Simulation summary

Calculations on the etch step (*Ge)(*GeH)GeBr2 → the surface without it + GeBr2(g) (GeBr2 leaving; once the site has reacted with 1 HBr) on Ge(110) surface with each topmost Ge atom bonded to one H atom (1.36 nm² slab model) with RPBE//r²SCAN+rVV10 (remark: not checked against measurements) yield a ΔE to the adsorbed products, before desorption of -0.77 eV.
With r²SCAN ΔSCF on r²SCAN+rVV10 geometries, we obtain for an N atom (in C8H24N4Ta; bonded to 2 C and Ta, and to Ru of the surface; N-C 1.46 to 1.47 Å, N-Ta 2.08 Å, N-surface Ru 2.25 Å) of reacted Ta(NMe2)5 (split into C8H24N4Ta (on Ru) and C2H6N (on Ru)) on adsorbate-free Ru (0001) facet (adsorbed at a surface density of 0.99 × 10¹⁴ per cm²) (remark: not checked against measurements; other products may be lower) a core-level N 1s binding-energy shift (relative to N bonded to 2 C and Ta in gaseous Ta(NMe2)5, a mean over 5 such atoms, after adding the adsorbate-free surface's work function) of 1.10 eV, an initial-state part of the N 1s shift (relative to N bonded to 2 C and Ta in gaseous Ta(NMe2)5, a mean over 5 such atoms, after adding the adsorbate-free surface's work function) of 3.25 eV and a final-state (screening) part of the N 1s shift (relative to N bonded to 2 C and Ta in gaseous Ta(NMe2)5, a mean over 5 such atoms, after adding the adsorbate-free surface's work function) of -2.15 eV.
Calculations on the reaction O-H* + SiMe(OMe)3 + MeNH2 → O-SiMe(OMe)2* + MeOH + MeNH2 (first ligand exchange) on α-cristobalite SiO2(101) with 4.9 single silanols per nm² (1.63 nm² cell) with r²SCAN+rVV10 (remark: not checked against measurements) yield an E_coads of both molecules prior to reaction, negative for binding of -1.85 eV, an overall reaction energy ΔE (isolated reactants → isolated products) of -0.58 eV, an energy of the separated products relative to the separated reactants for the best site identified of -0.83 eV, a ΔE_rxn from separated reactants to products still adsorbed on the surface of -1.78 eV and a desorption energy of both gaseous products of 1.20 eV.
Calculations on the transition state of the gas-phase reaction CoCp(CO)2 + Si(OH)(OSiH3)3 → Co(OH)(CO)2 + Si(OSiH3)3(cyclo[CHCHCHCHCH]) (triplet path; second reactant: a molecular model of a lone silanol; surface modeled: silica) with ωB97X-D3(BJ) (remark: another of the model's groups binds in the highest saddle, which may lie too low) yield an excess of spin-up over spin-down electrons on the first reactant's atoms of 1.92.
With r²SCAN on r²SCAN+rVV10 geometries, we obtain for the reaction S-S + NH3 → S-NH2 + H-S of one molecule with one S-S bond in GeS₂ with an amorphous structure (averaged over 3 representative bonds) (remark: barely checked against measurements; a learned potential made the glass; probably about 0.2 eV too low, to judge by coupled cluster on molecules; many such bonds gave no path; at some sites it includes the molecule's move from another atom, where it may react more easily) a transition-state energy above the molecule's lowest state beside the bond of 2.21 eV.
With PBEsol, we obtain for the band of the rock of CH3 bonded to C (mixed with the C-C stretch of CH3 bonded to C; rock of CH2 bonded to C and N; the higher in wavenumber of 2 such; 7 modes per cell) at the reacting site after the step Si-H* + Hf(NEt2)4 → Si-Hf(NEt2)3* + HNEt2 on hydrogen-terminated silicon (100)-(2×1) with one hydrogen atom at each end of every dimer (A_cell = 1.2 nm²) (remark: not checked against measurements; the product may have lower forms; rough, from few k-points) an IR band intensity per simulation cell (sum over both field directions parallel to the surface) of 48 km/mol.
With HSE06-D3(BJ)//r²SCAN+rVV10, we obtain for the reaction Sn* + F* + iPrOH(g) → Sn(OiPr)* + HF(g) at a top Sn atom (originally bonded to 5 O and 1 F) on fluorinated rutile SnO₂(110) surface with F coverage of 9.3 nm⁻² (A = 1.29 nm² per surface cell) (remark: not checked against measurements; a state may be metastable; sensitive to the slab's thickness) a ligand uptake energy (negative = exothermic) of 0.06 eV.
With PW6B95-D3(BJ)//ωB97X-D3(BJ), we obtain for the homogeneous gas-phase protolytic reaction between Si(CH₃)₄ and CH₃SH producing Si(CH₃)₃(SCH₃) and CH₄ a molar reaction enthalpy ΔrH at T = 298 K of -68.3 kJ mol⁻¹.
With PBEsol, we obtain for a single Mn adatom on Mo(110) under 1.5% of biaxial tension (remark: not checked against measurements) a lowest-barrier direction's hop activation energy of 0.310 eV.
Calculations on an O atom (bonded to 1 In, 2 Ga and 1 Zn; 3.31 Å from the defect) at an O vacancy with one H 3.9 Å away (charge -1; as H on metal; the missing O was bonded to 2 Ga and 1 Zn; the metals nearest to the vacant site are Zn at 1.2 Å, Ga at 1.8 Å, Ga at 2.2 Å, Zn at 3.1 Å and Zn at 3.6 Å) in amorphous In-Ga-Zn oxide (In:Ga:Zn = 1:3:2) with LAK on r²SCAN geometries (remark: such values missed their lab check; a learned potential made the glass; metals trap two of the electrons, and in HSE06 such forms are almost never as stable as charge +1; includes a lasting rearrangement of the glass) yield a ¹⁷O C_Q of 2.68 MHz.
With HSE06, we obtain for Sc₃OsC₄ (space group #71) (remark: not checked against measurements; the lattice has imaginary phonons at 295 K in one or more functionals) a G/A (ballistic) across (001) of 0.119 ×10¹⁵ S/m², a G/A (ballistic) across (100) of 0.298 ×10¹⁵ S/m², a G/A (ballistic) across (010) of 0.631 ×10¹⁵ S/m², a G/A (ballistic) across (110) of 0.438 ×10¹⁵ S/m², a G/A (ballistic) across (101) of 0.290 ×10¹⁵ S/m² and a G/A (ballistic) across (011) of 0.595 ×10¹⁵ S/m².
Calculations on the ligand transfer O* + BBr3 → O-BBr2* + Br*, which hands Br to a top Mg atom (originally bonded to 5 O) on bare MgO(100) surface (A = 1.41 nm² per surface cell) with rev-vdW-DF2//r²SCAN+rVV10 (remark: not checked against measurements) yield an adsorption energy E_ads prior to reaction, with negative values for exothermic adsorption of -2.07 eV.
With a mean-field microkinetic model on r²SCAN+rVV10//rev-vdW-DF2 (worse than guessing on published processes), we obtain for thermal ALD of CoAl on Al/Co-terminated CoAl(110) from Co(tmeda)Cl₂, then Al(CH₃)₂Cl, then H₂ (doses: 10 Pa for 2 s then 100 Pa for 10 s then 100 Pa for 10 s, with 5 s purges, tmeda: tetramethylethylenediamine) (remark: this model missed its lab check; the window may not be saturated; the model has no sink for the precursor's carbon, so any that stays limits growth; no sign that the precursor is stable; the slab's lower magnetic state isn't used) an atomic layer deposition window, upper temperature (scanned 50–400 °C) of 400 °C.
With DD-r²SCAN, we obtain for Ga on Si's site in 3C-SiC (space group F-43m) (net spin 1 μB at charge 0 and 0 μB at charge -1) (remark: such values missed their lab check) a vertical emission energy for radiative electron capture at charge state 0 of 1.79 eV and a vertical optical ionization energy, hole to the valence band, initial charge state 0 of 0.81 eV.
With DD-r²SCAN, we obtain for N on O's site in HfSiO4 (space group I41/amd) (net spin 1 μB at charge 0 and 0 μB at charge -1) (remark: such values missed their lab check) an emission linewidth at 0 K for electron capture by the 0 charge state of 0.58 eV and an emission FWHM at 0 K for hole capture in charge state -1 of 0.60 eV.
With r²SCAN-D4/SMD//B3LYP-D4, we obtain for the combined attack of H₃PO₄ and H₃O⁺ on a SiF₃-OSi(OH)₃ cluster representing SiO₂ with Si–O bond rupture in aqueous medium (1 M pre-complexed etchant, +3 explicit H2O, associative route) (remark: this method missed its lab check; the change with temperature is unreliable) a lg(k/s⁻¹) per bond from Eyring theory at 80 °C and c(preassociated etchant) = 1 mol/L of 2.7 and a lg(k/s⁻¹) per bond from Eyring theory at 160 °C and c(preassociated etchant) = 1 mol/L of 2.3.
With rev-vdW-DF2, we obtain for an ordered monolayer of the phosphonic acid C6H2F5O3P (R-PO(OH)2 → RPO3H* + ½ H2, R = pentafluorophenyl) on Ta(110) (clean surface) (surface density 3.26 molecules per nm², 2 in each cell) (remark: this kind of calculation missed its lab check) a d_SAM (top uncoated-surface atom to top adsorbate atom, excl. H) of 7.5 Å.
Calculations on a Zn atom (bonded to 4 O; 3.24 Å from the defect) at interstitial H (charge -1; as H on metal; nearest metals In at 1.8 Å, In at 2.1 Å, Zn at 2.2 Å, Zn at 2.4 Å and Zn at 3.2 Å) in amorphous phase of In-Ga-Zn-O with 1:1:4 cation stoichiometry with r²SCAN (remark: not checked against measurements; a learned potential made the glass; usually not the lowest form at this charge; without the cell's charged background, about 0.2 eV higher per unit of positive charge; with the core hole its sign may differ) yield a ΔEB(Zn 1s, initial state) with respect to the pristine-film Zn average of -0.07 eV and a Zn 1s binding energy shift in the initial-state approximation, relative to the same atom without the defect of -0.11 eV.
With r²SCAN+rVV10, we obtain for MeOH adsorbed on bare monoclinic ZrO2(001) (molecular adsorption, coverage 0.93 nm⁻²) (remark: the surface is metastable, as it has a lower form; at best metastable, as a reacted form is lower in r2SCAN+rVV10) a d_min(O_ads-Zr_surf) of 2.35 Å, a minimum H···O distance of the O–H···O hydrogen bonds donated by the adsorbate of 1.67 Å, a largest change in oxygen-hydrogen bond length on adsorption of 0.049 Å, a largest change in carbon-oxygen bond length on adsorption of 0.029 Å and a largest change in carbon-hydrogen bond length on adsorption of -0.011 Å.
Calculations on the TS of the silylation SnCl₂(g) + SiHCl₃(g) → Sn(SiCl₃)Cl(g) + HCl(g) (on the singlet surface) with ωB97X-D3(BJ) yield an incipient H–Cl bond distance of 1.52 Å and a Mayer bond order of the forming H-Cl bond of 0.48.
With r²SCAN, we obtain for Al on Zn's site in zinc-blende ZnS (space group F-43m) (charge +1) (remark: such values missed their lab check, which had only other elements) a mean initial-state S 2p binding energy shift of 4 atoms at 2.3 Å from the defect centre, relative to the pristine crystal of 0.71 eV and a mean initial-state Zn 2p binding energy shift of 11 atoms at 3.8 Å from the defect centre, relative to the pristine crystal of 0.45 eV.
Calculations on HfN (space group #225) (pure shear stress on the (110) plane in the [11̄0] direction) with RPBE (remark: not checked against measurements; in r2SCAN an instability sets in before the peak) yield a shear strain (engineering) at peak stress of 15.6 %.
Calculations on Co(EtCp)2 adsorbed on Si-terminated CoSi2(111) precovered with 4.7 I per nm² (lateral cell area: 1.49 nm²) with r²SCAN+rVV10//rev-vdW-DF2 (remark: the same calculation in rev-vdW-DF2 missed its lab check on clean surfaces; includes a transfer of charge that depends on the cell, and is probably overstated) yield an Ead (negative = bound) of -1.40 eV and an adsorption energy difference from the bare surface (positive if weaker) of 0.56 eV.
Calculations on a near-interface V_N–F complex for h-BN on single-layer MoS₂ (1.8 Å into the h-BN from interface 1) with r²SCAN+rVV10 (remark: one site in one model; includes a wider rearrangement of the stack; its depth differs with its charge; the same calculation in HSE06 missed its lab check) yield an ε(+2/0) − E_VBM (monolayer MoS₂) of 0.99 eV.